Computed values

| Compound | Space group | System | Functional | Result |
|---|---|---|---|---|
| (010) orthorhombic Ti2Ni3Sb3 surface | Imm2 | slab: large | DFT (r2SCAN) | adsorption energy of H by r2SCAN -1.13 eV; adsorption energy of N by r2SCAN -1.37 eV; adsorption energy of H less that of N by r2SCAN 0.25 eV |
| (001) tetragonal Ru3Al2Te surface | P4/nmm | slab: large | DFT (r2SCAN) | adsorption energy of H by r2SCAN -0.43 eV; adsorption energy of OOH by r2SCAN 4.58 eV; adsorption energy of H less that of OOH by r2SCAN -5.02 eV |